{"formula": "SrCa3Zr4O12", "sg": "P-42m", "xc": "vdW-DF-C09", "remark": "doubtful: it includes the strain energy of another functional's geometry", "alloy formation enthalpy from the I4/mcm parent compounds SrZrO3 and CaZrO3 [meV/atom]": 1.828}
{"formula": "Zr2CaSrO6", "sg": "I-42m", "xc": "LDA", "remark": "doubtful: it includes the strain energy of another functional's geometry", "alloy formation enthalpy from the I4/mcm parent compounds SrZrO3 and CaZrO3 [meV/atom]": -1.877}